formula; system; theory; remark; average O 1s XPS binding-energy shift (initial-state approximation, referenced to the same atoms without the defect) [eV]
a-Ga-Zn-O (cation ratio Ga:Zn = 5:1); "11 O atoms (those within 4 Å of the defect) at interstitial H (charge -1; as H on metal; nearest metals Ga at 1.5 Å, Ga at 2.4 Å, Ga at 2.6 Å, Ga at 3.0 Å and Ga at 3.1 Å)"; DFT-r2SCAN; "not checked against measurements; a learned potential made the glass; usually not the lowest form at this charge; without the cell's charged background, about 0.2 eV higher per unit of positive charge"; -0.14
a-In-Zn-O (cation ratio In:Zn = 2:1); "11 O atoms (those within 4 Å of the defect) at an O vacancy (charge +2; the missing O was bonded to 3 In; nearest metals In at 2.1 Å, In at 2.5 Å, In at 2.8 Å, Zn at 3.0 Å and Zn at 3.3 Å)"; DFT-r2SCAN; "not checked against measurements; a learned potential made the glass; includes a lasting rearrangement of the glass; without the cell's charged background, about 0.2 eV higher per unit of positive charge"; 0.07